Calculated properties

DD-RSH-CAM run on monoclinic BaHfWN4 (barium hafnium tungsten nitride) (P2_1/m, no. 11), nitrogen-site selenium (SeN) (site 1 of 3), substitution level 1/16 finished: calculated electronic gap between occupied and empty levels = 1.590 eV, total spin moment ms of the cell = 1 μ_B, largest local spin magnetic moment μ_spin = 0.510 μ_B
HSE06 hybrid DFT run on orthorhombic Sc3ZnN (scandium zinc nitride) (Imma, no. 74), scandium-site molybdenum (MoSc) (13-fold site), 4.17% Mo substitution finished: calculated electronic gap between occupied and empty levels = 0.000 eV
GAM run on In2Ga4PAs5 (P3m1) finished: calculated electronic gap between occupied and empty levels = 0.000 eV
rev-vdW-DF2 run on WMo3S4Se2Te2 (P3m1), neutral Se-on-S antisite (site 1 of 4), 36-atom cell finished: calculated electronic gap between occupied and empty levels = 0.000 eV
PBEsol+D3(BJ) run on tetragonal Rb2CuAuCl6 (rubidium copper gold chloride) (I4/mmm, no. 139) (remark: doubtful) finished: calculated electronic gap between occupied and empty levels = 0.297 eV
rVV10 run on rhombohedral gallium(II) sulfide (GaS) (R-3m, no. 166), gallium-site iron (FeGa), substitution level 1/14 finished: calculated electronic gap between occupied and empty levels = 0.000 eV
TPSS run on 2H-chromium disulfide, neutral sulfur self-interstitial (S_i), 24-atom supercell finished: calculated electronic gap between occupied and empty levels = 0.041 eV
HSE06 hybrid DFT run on cubic Nb3Al2C (niobium aluminum carbide) (P4_132, no. 213), niobium-site lead (PbNb), substitution level 1/24 finished: calculated electronic gap between occupied and empty levels = 0.000 eV